Calculations on a neutral Cd vacancy in Cd1 Hg2 Te3 (space group Pmm2, orthorhombic) (24-atom cell, μi = μi(pure element)) with MACE-MPA-0 (machine-learned potential) yield a defect formation energy of 1.51 eV.
With HSE06, we obtain for a neutral Rh vacancy in Nb6MnRh (space group Pm-3) (32-atom cell, from the pure elements) (remark: doubtful: it includes the strain energy of another functional's geometry) a defect formation energy of 5.40 eV.
Calculations on a neutral N interstitial in V2AlN (space group R-3m) (28-atom cell, from the pure elements) with PBEsol yield a defect formation energy of -1.29 eV.
With r2SCAN+D3(BJ), we obtain for a neutral H interstitial defect in ordered CdSe₀.₇₅Te₀.₂₅ (space group Pm, monoclinic) (32-atom cell, μi = μi(pure element)) a defect formation energy of 2.14 eV.
With SevenNet-l3i5 (machine-learned potential), we obtain for a neutral F interstitial defect in Cs1 Ge1 I1 O6 (space group P312, trigonal) (27-atom cell, μi = μi(pure element)) a defect formation energy of -0.32 eV.
Calculations on a neutral P vacancy (6-fold site) in La2Pd4P3 (space group C2) (36-atom cell, from the pure elements) with HSE06 (remark: doubtful: it includes the strain energy of another functional's geometry) yield a defect formation energy of 3.04 eV.
With PBEsol, we obtain for a neutral P-on-In antisite (site 2 of 8) in In8P3As5 (space group R3m) (48-atom cell, from the pure elements) a defect formation energy of 2.01 eV.
Calculations on a neutral native H interstitial in Cs1 H2 N1 (space group P1, triclinic) (52-atom cell, μi = μi(pure element)) with SCAN+rVV10 (remark: doubtful: it includes the strain energy of another functional's geometry) yield a defect formation energy of 0.52 eV.